DFT results

compound	system	functional	remark	result
amorphous SiO2 with 4.1 OH per nm²	reaction O-H* + O-Ge(OH)3* → (O)2Ge(OH)2* + H2O (condensation; following O-H* + GeCl4 → O-GeCl3* + HCl and then O-GeCl3* + H2O → O-GeCl2(OH)* + HCl and then O-GeCl2(OH)* + H2O → O-GeCl(OH)2* + HCl and then O-GeCl(OH)2* + H2O → O-Ge(OH)3* + HCl; the grafted Ge is bonded to one O of the surface), 1.45 nm² cell	r2SCAN+rVV10	one patch of a glass that a learned potential made	length of the new germanium–oxygen bond in the reaction product 1.74 Å
Ge(110), with one H on each top Ge atom	etch step (*Ge)(*GeH)Ge(OH)2 + H2O(g) + H2O(g) → (*GeH)Ge(OH)3 + *GeH + H2O(g) (H2O breaking the Ge-Ge back bond, with a second H2O as the proton's relay; once the site has reacted with 1 H2O), 1.36 nm² cell	r2SCAN+rVV10	-	length of the new germanium–oxygen bond in the reaction product 1.78 Å; length of the new germanium–hydrogen bond in the reaction product 1.53 Å